DFT results

| crystal | symmetry | case | functional | result |
|---|---|---|---|---|
| Pt7PdGeSi7 | Pm | +1.5% uniaxial strain along [001] | DFT (r2SCAN) | electronic DOS in a window of about ±0.4 eV centered on the Fermi energy 0.265 states/eV per atom; E$_{strain}$ 1.863 meV per atom; axial stress under uniaxial loading (tensile positive) 2.696 GPa |
| ordered TiSi$_{0.625}$Ge$_{0.375}$ | Pm, No. 6 | +3% uniaxial strain along [010], other dimensions held | LAK | electronic DOS in a window of about ±0.4 eV centered on the Fermi energy 0.648 states/eV per atom |
| ordered PtGe$_{0.5}$Si$_{0.5}$ | Cm, No. 8 | - | rev-vdW-DF2 | electronic DOS in a window of about ±0.4 eV centered on the Fermi energy 0.249 states/eV per atom |
| WP$_2$ | Pa-3, No. 205 | - | DFT-PBEsol | electronic DOS in a window of about ±0.4 eV centered on the Fermi energy 1.244 states/eV per atom; energy difference ΔE with respect to the C2/m phase 830.7 meV per atom |